Simulation summary

Task: estimate the r²SCAN result for the (11-20) face of D019 Fe3Sn in P63/mmc, No. 194.
Answer: surface energy 1.44 J/m²

Task: estimate the r²SCAN+rVV10 result for Ti2V3P5 in R-3m, No. 166.
Answer: ΔHf -1.07 eV per atom